{"formula": "hydrogen-terminated silicon (100)-(2×1) with one hydrogen atom at each end of every dimer", "case": "band of the antisymmetric deformation of CH3 bonded to C (2 modes per cell) at the reacting site after the step Si-H* + Si(nPr)(OMe)3 → Si-Si(nPr)(OMe)2* + MeOH, A_cell = 1.2 nm²", "xc": "r2SCAN+rVV10", "remark": "the product may have lower forms", "harmonic wave number of the lowest-energy mode in the band [cm^-1]": 1483, "ν̃_harm of the band's highest-wavenumber component [cm^-1]": 1487}